Simulation summary

## MgZr4Zn in P4/mmm, Sc substituting for Zr (next to 4 Mg and 8 Zr), 1 in 16
r²SCAN results
substitution energy: -0.2 eV

## Cd<sub>3</sub>ZnSSe<sub>3</sub> in Amm2, #38, aluminum-for-zinc substitution, 1 in 4
BEEF-vdW results
remark: doubtful: it includes the strain energy of another functional's geometry
substitution energy: 0.3 eV

## Ni3In in P63/mmc, Co substituting for Ni, 1 in 18
SOGGA results
remark: doubtful: it includes the strain energy of another functional's geometry
substitution energy: 0.4 eV

## ScCo<sub>4</sub>Al<sub>8</sub> in Immm, #71, mercury-for-aluminum substitution (next to 5 Al, 4 Co and 1 Sc), 1 in 16
PET-OMAD-S (machine-learned potential) results
substitution energy: 1.2 eV